DFT (PBEsol) gives NaMg2Cd2P3 (R-3m) (remark: without LO-TO splitting) a maximum zone-center phonon frequency (no LO-TO splitting) of 373 1/cm.
WC predicts that ordered CdGe0.5Si0.5Bi2 (I-4) has a V/N of 33.7 Å^3/atom.
PET-OMAD-S+D3(BJ) (machine-learned potential) gives ordered AlP0.5As0.25Sb0.25 (Pmm2) a Debye temperature from elastic constants of 374.6 K.
DFT (PBEsol) gives In3Ga2Tl2P7 (R3m) a lowest zone-centre optic mode frequency (negative when imaginary) of 25.74 1/cm.
rSCAN predicts that B3N2P (I-4m2) (at 10 GPa) has a calculated E_g^dir of 1.917 eV.
HSE06+BSE gives AsBaO8PZr (Cm) (-1.6% biaxial strain in the (001) plane) an E_b (lowest direct exciton) of 1.211 eV, an optical gap (lowest bright exciton) of 4.988 eV and a RI at 589 nm (incl. excitons) of 1.845.
optPBE-vdW gives AlMgPt2Sr (I-4m2) (on the lattice of CaMgPt2Al) a lowest zone-centre optic mode frequency (negative when imaginary) of 95.90 1/cm.
LAK predicts that AgRbTe (P6_3/mmc) has a V/N of 36.2 Å^3/atom.
HSE12s gives CaBeSi (F-43m) a CBM effective mass of 0.36 mₑ.
BEEF-vdW predicts that Y2ScRh3 (P4/mmm) has an enthalpy of formation of -0.91 eV per atom.
PET-OMAD-S+D3(BJ) (machine-learned potential) predicts that PS2SeZn (C2/m) has a modulus of rigidity (Hill average) of 27.86 GPa, a VRH Young's modulus of 68.61 GPa and a Poisson's ratio from the Hill-averaged bulk and shear moduli of 0.231.
HSE12+SOC predicts that LaRh4Y3 (Cm) has a calculated energy gap of 0.00 eV.
PBEsol+D3(BJ) gives carbon dioxide (P4_32_12) a calculated E_g^dir of 6.727 eV.
r2SCAN+D3(BJ) predicts that I2Se2Zr (C2/m) (+2% biaxial strain in the (001) plane, other dimensions held) has an average nearest-neighbor distance of 2.671 Å, a minimum first-shell coordination distance d_min of Zr of 2.746 Å and a maximum distance from Zr to its first-shell neighbors of 3.081 Å.
DFT (LDA) gives VCuNi (P-6m2) (on the lattice of VPtNi) (remark: doubtful) a maximum site-projected spin moment of 0.000 μ_B.
hybrid DFT (HSE06) gives AgBrCl3Na3 (Pm-3m) an enthalpy of formation of -1.55 eV per atom.